Computed values

Se<sub>Si</sub>–Sn<sub>Si</sub> in Si (total spin moment of 1 μB in the +1 charge state and 0 μB in the 0 charge state) was studied in DD-r2SCAN (remark: such values missed their lab check), where its relaxation energy (charge +1, from the geometry of charge 0) equals 0.02 eV, its Huang Rhys factor (charge +1, from the geometry of charge 0) equals 0.55, its effective phonon energy (charge +1, along the +1/0 configuration coordinate) equals 33 meV, its relaxation energy (charge 0, from the geometry of charge +1) equals 0.02 eV, its Huang Rhys factor (charge 0, from the geometry of charge +1) equals 0.53 and its effective phonon energy (charge 0, along the +1/0 configuration coordinate) equals 32 meV. Ti on Si's site next to interstitial H in β-Si3N4 (space group P63/m) (net spin 1 μB at charge 0 and 0 μB at charge -1, in a metastable form at charge 0) was studied in hybrid DFT (HSE06) (remark: a lower electronic state was found; such values missed their lab check), where its relaxation energy (charge 0, from the geometry of charge -1) equals 1.75 eV and its relaxation energy (charge -1, from the geometry of charge 0) equals 4.00 eV. A vanadium-on-Zr substitution in monoclinic ZrO<sub>2</sub> (total spin moment of 0 μB in the +1 charge state and 1 μB in the 0 charge state) was studied in DD-r2SCAN (remark: such values missed their lab check), where its relaxation energy (charge +1, from the geometry of charge 0) equals 1.08 eV, its Huang Rhys factor (charge +1, from the geometry of charge 0) equals 23, its effective phonon energy (charge +1, along the +1/0 configuration coordinate) equals 41 meV, its relaxation energy (charge 0, from the geometry of charge +1) equals 1.29 eV, its Huang Rhys factor (charge 0, from the geometry of charge +1) equals 33 and its effective phonon energy (charge 0, along the +1/0 configuration coordinate) equals 34 meV. Within DD-r2SCAN, F<sub>O</sub>–H<sub>i</sub> in corundum (Al<sub>2</sub>O<sub>3</sub>) (net magnetization 1 μB (q = -1), 0 μB (q = -2), metastable geometry for q = -1) (remark: one charge is never the lowest (negative U); it has rearranged away from the named sites; such values missed their lab check) is found to have a relaxation energy (charge -1, from the geometry of charge -2) of 2.28 eV, a Huang Rhys factor (charge -1, from the geometry of charge -2) of 56, an effective phonon energy (charge -1, along the -1/-2 configuration coordinate) of 36 meV, a relaxation energy (charge -2, from the geometry of charge -1) of 2.21 eV, a Huang Rhys factor (charge -2, from the geometry of charge -1) of 47 and an effective phonon energy (charge -2, along the -1/-2 configuration coordinate) of 42 meV. Within hybrid DFT (HSE06), S on O's site next to Zr on Si's site in alpha-quartz SiO2 (space group P3221) (net spin 1 μB at charge +1 and 0 μB at charge 0) (remark: it has rearranged away from the named sites; such values missed their lab check) is found to have a relaxation energy (charge +1, from the geometry of charge 0) of 1.49 eV and a relaxation energy (charge 0, from the geometry of charge +1) of 1.51 eV. Within DFT (r2SCAN), Sc<sub>Si</sub>–H<sub>i</sub> in 4H-SiC (space group P6<sub>3</sub>mc) (quasi-cubic (k) Si site, total magnetic moment 1 μB for q = -1 and 0 μB for q = -2, metastable configuration for q = -1) (remark: one charge is never the lowest (negative U); such values missed their lab check) is found to have a relaxation energy (charge -1, from the geometry of charge -2) of 0.32 eV, a Huang Rhys factor (charge -1, from the geometry of charge -2) of 5.9, an effective phonon energy (charge -1, along the -1/-2 configuration coordinate) of 45 meV, a relaxation energy (charge -2, from the geometry of charge -1) of 0.47 eV, a Huang Rhys factor (charge -2, from the geometry of charge -1) of 7.6 and an effective phonon energy (charge -2, along the -1/-2 configuration coordinate) of 55 meV. Ge<sub>Ga</sub>–N<sub>i</sub> in GaN (gallium nitride) (total spin moment of 2 μB in the +2 charge state and 1 μB in the +1 charge state) was studied in DD-r2SCAN (remark: the pair isn't bound at some charges; such values missed their lab check), where its relaxation energy (charge +2, from the geometry of charge +1) equals 0.82 eV, its Huang Rhys factor (charge +2, from the geometry of charge +1) equals 17, its effective phonon energy (charge +2, along the +2/+1 configuration coordinate) equals 45 meV, its relaxation energy (charge +1, from the geometry of charge +2) equals 0.88 eV, its Huang Rhys factor (charge +1, from the geometry of charge +2) equals 17 and its effective phonon energy (charge +1, along the +2/+1 configuration coordinate) equals 48 meV. The point defect Ni<sub>Ti</sub> in rutile (TiO<sub>2</sub>) (total spin moment of 1 μB in the +1 charge state and 0 μB in the 0 charge state) was studied in HISS (remark: one charge is never the lowest (negative U); the spin is unsure; the same atoms are lower as another defect; a lower electronic state was found; depends on the cell's size; from an extrapolated curve; such values missed their lab check), where its relaxation energy (charge +1, from the geometry of charge 0) equals 1.36 eV and its Huang Rhys factor (charge +1, from the geometry of charge 0) equals 35.